crystal	symmetry	method	result
ZrAu3Zn intermetallic	C2/m	DFT (r2SCAN)	states at Fermi level with spin-orbit coupling 0.24 per eV per atom
ytterbium copper oxide (Yb2Cu2O5)	Pna2_1	DFT (r2SCAN)	formation energy -2.2 eV/atom